According to r2SCAN with spin–orbit coupling, ZnSr2SbP in P2_1/m has a magnitude of the valence-band spin splitting of 0.00 meV, a valence-band spin-splitting coefficient α of 0.00 eV Å, a conduction-band spin splitting of 0.00 meV and a linear spin-splitting coefficient of the conduction band of 0.00 eV Å.

According to r2SCAN, Zn8Au2Hf in Immm has an interband imaginary permittivity ε″ at 0.5 eV of 60, an interband imaginary permittivity ε″ at 0.75 eV of 50, an interband imaginary permittivity ε″ at 1 eV of 53, an interband imaginary permittivity ε″ at 1.25 eV of 45, an interband imaginary permittivity ε″ at 1.5 eV of 38 and an interband imaginary permittivity ε″ at 2 eV of 28.

At the r2SCAN level, GaYCa2O in P4/mmm shows an interband imaginary permittivity ε″ at 3 eV of 7.8 and an interband imaginary permittivity ε″ at 5 eV of 6.3.

At the r2SCAN level, Zr2HfB6 in P6/mmm shows a stiffness matrix element C11 of 592 GPa, a stiffness matrix element C12 of 58.0 GPa, a stiffness matrix element C13 of 122 GPa, a stiffness matrix element C33 of 448 GPa and a stiffness matrix element C44 of 261 GPa.